{"formula": "Li3Ba4CuAs4", "sg": "P6_3/mmc, no. 194", "xc": "r2SCAN meta-GGA", "shear modulus [GPa]": 31, "Young's modulus [GPa]": 75}
{"formula": "Mg8Ni15PdO24", "sg": "Cmm2, no. 35", "xc": "r2SCAN+U", "shear modulus [GPa]": 113, "Young's modulus [GPa]": 283}